Computed values

| Formula | Case | Method | Remark | Result |
|---|---|---|---|---|
| the reaction Ni(iPr-dad)2* → Ni(CH3CH(CH3)NCHCHNC(CH3)CH3)(iPr-dad)* + H* on Ni/Si-terminated NiSi(111) precovered with 0.6 iPr-dad per nm² | 1.54 nm² cell, iPr-dad: 1,4-diisopropyl-1,4-diazabutadiene | harmonic transition-state theory on rev-vdW-DF2 | this method missed its lab check on clean surfaces' barriers; the layer rearranges into a higher form than its reference, and a lower one may exist; may be too fast, as any rise to the separated fragments isn't counted | log10 k_fwd (s⁻¹) at 200 °C 6.0; log10 k_fwd (s⁻¹) at 300 °C 7.5; log10 k_fwd (s⁻¹) at 400 °C 8.5 |
| clean (110)-oriented GaSb surface | reaction Sn (adatom) + Ga (top layer) → Sn (top layer) + Ga (adatom) (incorporation of an adatom), A = 1.58 nm² per surface cell | r²SCAN+rVV10 | - | Bader charge of the Sn adatom 0.29 e; top-layer Sn Bader charge 0.17 e |